{"compound": "Rb2SeF4Br2", "space_group": "I4/mmm", "system": "neutral selenium interstitial (Se(i)), 36-atom cell, from the pure elements", "method": "HSE06", "remark": "doubtful", "formation energy [eV]": 1.0}
{"compound": "Ca2AgZn3Sn4", "space_group": "P-4m2", "system": "neutral zinc-on-tin antisite (Zn(Sn)) (site 1 of 3), 30-atom cell, from the pure elements", "method": "PBEsol", "remark": "doubtful: it relaxed to a cell whose proportions differ from the given one's by over 8%", "formation energy [eV]": 0.0}
{"compound": "Ir3Ni5", "space_group": "Cmmm", "system": "neutral vacant nickel site (Va(Ni)) (site 2 of 3), 32-atom cell, Ni-rich", "method": "PBEsol", "formation energy [eV]": 1.8}
{"compound": "Zr2NbPt9", "space_group": "P4/mmm", "system": "neutral carbon interstitial defect (C(i)), 24-atom cell, from the pure elements", "method": "HSE06", "remark": "doubtful: it includes the strain energy of another functional's geometry", "formation energy [eV]": 2.3}
{"compound": "CsAlCl4", "space_group": "Pnma", "system": "neutral Al vacancy, 24-atom cell, from the pure elements", "method": "HSE06", "remark": "doubtful: the cell, or its vacuum, may be too small for this result", "formation energy [eV]": 8.3}
{"compound": "IrPtGe", "space_group": "F-43m", "system": "neutral Pt interstitial, 24-atom cell, from the pure elements", "method": "LDA", "formation energy [eV]": 2.1}
{"compound": "CaGeN", "space_group": "P4/nmm", "system": "neutral vacant germanium site (Va(Ge)), 24-atom cell, from the pure elements", "method": "LDA", "remark": "doubtful: it includes the strain energy of another functional's geometry", "formation energy [eV]": 2.1}
{"compound": "MoMnIr2", "space_group": "P4/mmm", "system": "neutral O interstitial, 32-atom cell, from the pure elements", "method": "PBEsol", "formation energy [eV]": -0.2}
{"compound": "Ba2CoGe2O7", "space_group": "P-421m", "system": "neutral hydrogen interstitial defect (H(i)), 24-atom cell, from the pure elements", "method": "vdW-DF2", "remark": "doubtful: it includes the strain energy of another functional's geometry", "formation energy [eV]": 1.5}
{"compound": "MgSc3N", "space_group": "Pm-3m", "system": "neutral vacant nitrogen site (Va(N)), 35-atom cell, from the pure elements", "method": "HSE06", "remark": "doubtful: it includes the strain energy of another functional's geometry", "formation energy [eV]": 4.5}
{"compound": "Ga5AlAs2Sb4", "space_group": "Pm", "system": "neutral vacant gallium site (Va(Ga)) (site 1 of 5), 24-atom cell, from the pure elements", "method": "r2SCAN+D3(BJ)", "remark": "doubtful", "formation energy [eV]": 2.4}
{"compound": "Rb2Zn2OS2", "space_group": "C2/m", "system": "neutral vacant zinc site (Va(Zn)), 28-atom cell, from the pure elements", "method": "r2SCAN+D3(BJ)", "formation energy [eV]": 4.5}
{"compound": "MoPO4", "space_group": "Cmcm", "system": "neutral Mo interstitial, 48-atom cell, from the pure elements", "method": "r2SCAN", "remark": "not the ground state; doubtful", "formation energy [eV]": 5.1}
{"compound": "RbK4CuO2Se", "space_group": "P4/mmm", "system": "neutral vacant rubidium site (Va(Rb)), 36-atom cell, from the pure elements", "method": "PBEsol", "formation energy [eV]": 1.4}
{"compound": "Cu2Te", "space_group": "C2/m", "system": "neutral vacant tellurium site (Va(Te)), 24-atom cell, Te-rich", "method": "r2SCAN+D3(BJ)", "formation energy [eV]": 2.1}
{"compound": "La8SnSb3Te4", "space_group": "R-3m", "system": "neutral boron interstitial defect (B(i)), 32-atom cell, from the pure elements", "method": "LDA", "remark": "doubtful: it includes the strain energy of another functional's geometry", "formation energy [eV]": 2.2}